{"formula": "Dy2ZnS4", "sg": "Pnma", "xc": "r2SCAN", "stiffness matrix element C44 [GPa]": 31.6, "stiffness matrix element C55 [GPa]": 31.1, "stiffness matrix element C66 [GPa]": 29.0}
{"formula": "Ni4Rh", "sg": "I4/mmm", "xc": "r2SCAN", "interband ε2 averaged over 800–2500 nm": 48}